Within HSE06 hybrid DFT, an interstitial F atom next to Fe replacing Ga (F_i–Fe_Ga) in GaN (total magnetic moment 3 μB for q = +1 and 4 μB for q = 0, metastable configuration at q = +1) (remark: the same atoms are lower as another defect; the pair isn't bound at some charges; one charge would lose its carrier to a band; such values missed their lab check) is found to have an effective phonon energy at charge +1, +1/0 configuration coordinate of 31 meV, a structural relaxation energy of the q = 0 state from the atomic positions of the q = +1 state of 0.35 eV, a Huang-Rhys parameter for charge state 0, from the relaxed geometry of charge state +1 of 6.6, an effective phonon energy at charge 0, +1/0 configuration coordinate of 40 meV and a PL FWHM (0 K, electron capture, initial charge +1) of 0.36 eV.